formula & symmetry & case & method & remark & result \\
\hline
trigonal RbTlSnF$_{6}$ & P3m1 & on the lattice of CsTlSnF6 & PBEsol & doubtful & directionally averaged hole effective mass (harmonic mean) 3.056 mₑ \\
BiRbTl₂I₆ & Fm3̄m & - & PBEsol & without LO-TO splitting & highest optical phonon frequency at Γ 134 cm-1 \\